Compound	Symmetry	System	Method	Remark	Result
cubic In₂NiLi	Fm3̄m	point defect Hᵢ	r2SCAN+rVV10	-	H binding energy (one added atom) -0.68 eV; ΔV on adding one H atom 5.3 Å³; difference in total cell magnetic moment (with minus without one interstitial H atom) 0.00 μ_B
orthorhombic VSmO₃	-	point defect Hᵢ	r2SCAN+U	4f moments left out	H binding energy (one added atom) -1.57 eV; ΔV on adding one H atom 6.1 Å³; difference in total cell magnetic moment (with minus without one interstitial H atom) 1 μ_B
rhombohedral Hf₂Ga₄Sc₃NaN₁₀	R3m	point defect Hᵢ	r2SCAN meta-GGA	-	H binding energy (one added atom) 1.04 eV; ΔV on adding one H atom -0.6 Å³; difference in total cell magnetic moment (with minus without one interstitial H atom) 0.00 μ_B
ErNiIn	P-62m	interstitial H	r2SCAN meta-GGA	4f moments left out	H binding energy (one added atom) 0.82 eV; ΔV on adding one H atom 2.1 Å³; difference in total cell magnetic moment (with minus without one interstitial H atom) 0.00 μ_B
monoclinic CrIn₂Te₄	C2	point defect Hᵢ	r2SCAN meta-GGA	-	H binding energy (one added atom) -0.51 eV; ΔV on adding one H atom -2.5 Å³; difference in total cell magnetic moment (with minus without one interstitial H atom) 0.95 μ_B
FeAl3	P42/mnm	interstitial H	r2SCAN meta-GGA	may include the filling of a band	H binding energy (one added atom) -0.19 eV
orthorhombic BeTa₃B₅	Amm2	point defect Hᵢ	r2SCAN meta-GGA	-	H binding energy (one added atom) -1.60 eV; ΔV on adding one H atom 2.4 Å³; difference in total cell magnetic moment (with minus without one interstitial H atom) 0.00 μ_B
CrSi2-type niobium digermanide	-	point defect Hᵢ	r2SCAN meta-GGA	in a cell of 9 atoms	H binding energy (one added atom) -0.84 eV; ΔV on adding one H atom 3.5 Å³
epsilon-tantalum nitride	P6̄2m	point defect Hᵢ	r2SCAN meta-GGA	-	H binding energy (one added atom) -0.89 eV
tetragonal NiPrB	P4/nmm	point defect Hᵢ	MS2	in a cell of 24 atoms	H binding energy (one added atom) 0.75 eV; ΔV on adding one H atom -4.5 Å³
hexagonal ReAuN₂	P6₃/mmc	point defect Hᵢ	r2SCAN meta-GGA	-	H binding energy (one added atom) -1.05 eV; ΔV on adding one H atom 3.4 Å³; difference in total cell magnetic moment (with minus without one interstitial H atom) 0.00 μ_B
rhombohedral TaZrC₂	R3̄m	point defect Hᵢ	r2SCAN meta-GGA	-	H binding energy (one added atom) -1.45 eV; ΔV on adding one H atom 2.7 Å³; difference in total cell magnetic moment (with minus without one interstitial H atom) 0.00 μ_B
hexagonal Ru₃Ni₁₇La₄	P6̄2m	point defect Hᵢ	r2SCAN meta-GGA	-	H binding energy (one added atom) 0.29 eV; ΔV on adding one H atom -0.2 Å³; difference in total cell magnetic moment (with minus without one interstitial H atom) -3.16 μ_B; net moment loss −ΔM on addition of one H atom 3.16 μ_B
orthorhombic Ti₂HfN₃	Immm	point defect Hᵢ	r2SCAN meta-GGA	-	H binding energy (one added atom) -2.01 eV; ΔV on adding one H atom 2.6 Å³; difference in total cell magnetic moment (with minus without one interstitial H atom) 0.00 μ_B
hexagonal W₂VC₃	P6₃/mmc	point defect Hᵢ	r2SCAN meta-GGA	-	H binding energy (one added atom) -1.14 eV; ΔV on adding one H atom 2.7 Å³; difference in total cell magnetic moment (with minus without one interstitial H atom) 0.48 μ_B
CrTaN2	P63/mmc	interstitial H	r2SCAN meta-GGA	-	H binding energy (one added atom) -0.98 eV; ΔV on adding one H atom 3.4 Å³; difference in total cell magnetic moment (with minus without one interstitial H atom) 0.00 μ_B
trigonal Al₂Ni₃Si	P3̄m1	point defect Hᵢ	GGA-PBEsol	-	H binding energy (one added atom) -0.81 eV; ΔV on adding one H atom 3.8 Å³; difference in total cell magnetic moment (with minus without one interstitial H atom) 0.00 μ_B
cubic Co₂₁Ge₂B₆	Fm3̄m	point defect Hᵢ	r2SCAN meta-GGA	-	H binding energy (one added atom) -0.55 eV; ΔV on adding one H atom 1.8 Å³
cubic Mg₂₃Nd₆Si	Fm3̄m	point defect Hᵢ	r2SCAN meta-GGA	4f moments left out	H binding energy (one added atom) 0.46 eV; ΔV on adding one H atom 1.0 Å³; difference in total cell magnetic moment (with minus without one interstitial H atom) 0.00 μ_B
LaNiIn4	Cmcm	interstitial H	r2SCAN meta-GGA	-	H binding energy (one added atom) -0.14 eV; ΔV on adding one H atom 3.3 Å³; difference in total cell magnetic moment (with minus without one interstitial H atom) 0.00 μ_B
orthorhombic NiCo₅Ta₂	Amm2	point defect Hᵢ	r2SCAN meta-GGA	-	H binding energy (one added atom) 0.09 eV; ΔV on adding one H atom 1.6 Å³; difference in total cell magnetic moment (with minus without one interstitial H atom) -0.66 μ_B; net moment loss −ΔM on addition of one H atom 0.66 μ_B
rhombohedral Mo₃N₂	R3̄m	point defect Hᵢ	r2SCAN meta-GGA	in a cell of 15 atoms	H binding energy (one added atom) 0.22 eV; ΔV on adding one H atom 1.1 Å³
cubic Zr₂₀ThLu₆C₂₆	Fm3̄m	point defect Hᵢ	r2SCAN meta-GGA	-	H binding energy (one added atom) 1.47 eV; ΔV on adding one H atom -0.2 Å³; difference in total cell magnetic moment (with minus without one interstitial H atom) 0.00 μ_B
orthorhombic Rh₃Ni₂Fe	Cmmm	point defect Hᵢ	r2SCAN meta-GGA	in a cell of 12 atoms	H binding energy (one added atom) 0.06 eV; ΔV on adding one H atom 2.6 Å³